First-principles data

Q: What does r2SCAN give for K on the Al site in wurtzite aluminum nitride (charge state -2)?
A: The distance between K and its 3 nearest N neighbours is 2.35 Å, the K–N stretching force constant for the 3 nearest N neighbors is 6.8 eV/Å², the 4th shortest K–N interatomic distance is 2.41 Å and the spring constant along the line from potassium to the 4th closest nitrogen atom is 5.6 eV/Å².